First-principles data

PET-OMat-S (machine-learned potential) predicts that LaPtPdIn (R3m) has a bulk modulus of 84 GPa. SevenNet-0 (machine-learned potential) gives Rh6CuNiAl4 (I4/mmm) a bulk modulus of 198 GPa. PET-OMat-S (machine-learned potential) gives AlAgAu<sub>2</sub> (P4/mmm, No. 123) a bulk modulus of 110 GPa. SevenNet-l3i5 (machine-learned potential) gives ordered CdAs<sub>1.25</sub>P<sub>0.75</sub> (P1, No. 1) a bulk modulus of 46 GPa. PET-OMat-S (machine-learned potential) gives Mn2CrCo6Ge3 (C2/m) a bulk modulus of 179 GPa. PET-OMAD-S (machine-learned potential) gives Al<sub>2</sub>MoTa<sub>2</sub>W<sub>3</sub> (Pm, No. 6) a bulk modulus of 216 GPa. PET-OMat-S (machine-learned potential) gives Cu<sub>4</sub>Ge<sub>2</sub>S<sub>2</sub>Te<sub>3</sub>Se (P1, No. 1) a bulk modulus of 56 GPa. MACE-MPA-0 (machine-learned potential) predicts that Ru<sub>2</sub>B<sub>3</sub>C (Fmm2, No. 42) has a bulk modulus of 303 GPa. rVV10 gives NiPtS<sub>4</sub> (P-1, No. 2) a bulk modulus of 58 GPa. PBEsol predicts that YSc2N3 (P4/nmm) has a bulk modulus of 190 GPa. r2SCAN predicts that FrCsMn2Br6 (P-6m2) (remark: not the ground state) has a bulk modulus of 15 GPa. PBEsol gives GaTlSe<sub>2</sub> (I4/mcm, No. 140) a bulk modulus of 33 GPa. MACE-MPA-0 (machine-learned potential) gives Be<sub>4</sub>Sn<sub>4</sub>P<sub>4</sub>BiSb<sub>3</sub> (P1, No. 1) a bulk modulus of 58 GPa. PBEsol gives AgAlSiTeSe3 (P1) a bulk modulus of 37 GPa. SevenNet-l3i5 (machine-learned potential) gives Fe3Co2Ni3 (P4mm) a bulk modulus of 184 GPa. r2SCAN predicts that Mn<sub>2</sub>SrSi<sub>2</sub> (Fmmm, No. 69) has a bulk modulus of 68 GPa.